DFT-PBEsol gives Fe substituting for Mo in a sheet of MoS2 (1 in 12) a work function φ of 4.96 eV.
DFT (LDA) gives the (11-20) surface of Pb2STe (space group R-3m) (6.7 Å film) a work function φ of 4.55 eV.
DFT (LDA) gives WRuN₂(112̄0) surface (space group P3m1) (5.6 Å film) a work function φ of 4.59 eV.
DFT-r2SCAN gives hexagonal Ni₂P(101̄0) surface (15.1 Å film) a work function φ of 5.02 eV.
DFT (LDA) predicts that SrCa₃(111) surface (space group Pm3̄m) (12.9 Å film) has a work function φ of 1.66 eV.
DFT-PBE predicts that MoTiC(112̄0) surface (space group P3m1) (6.0 Å film) has a work function φ of 3.54 eV.
WC predicts that a (010) surface slab of PtGe (about 7 Å thick, with Pd for the outermost Pt) has a work function φ of 4.63 eV.
DFT (LDA) gives the (110) surface of Mn2ZnAl (space group P4/mmm) (3.8 Å film) a work function φ of 4.28 eV.
DFT-PBE gives the (10-11) surface of PdNi4 (space group R-3m) (6.7 Å film) a work function φ of 4.77 eV.
DFT-r2SCAN gives MnTa(100) surface (space group Cmmm) (11.1 Å film) (remark: doubtful) a work function φ of 3.58 eV.
MS2 predicts that a two-dimensional structure of TlH has a work function φ of 4.29 eV.
DFT-PBEsol gives MoP(101̄0) surface (space group P6₃/mmc) (5.5 Å film) a work function φ of 4.82 eV.
DFT-PBE gives the (110) surface of cubic BAs (space group F-43m) (5.1 Å film) a work function φ of 5.54 eV.
vdW-DF-C09 predicts that a sheet of Hf2TiSe3Te3 (space group Cm) (1 layer) has a work function φ of 4.98 eV.
DFT-PBE gives Ta₂Ti(0001) surface (space group P3̄m1) (5.7 Å film) a work function φ of 3.81 eV.
DFT-PBEsol predicts that B27-TiB(001) surface (6.8 Å film) has a work function φ of 3.69 eV.